First-principles data

Al1 Ga1 N2 in P3m1, #156, +1% equibiaxial strain in (0001), other strain components zero; HSE06; theoretical band gap 4.0 eV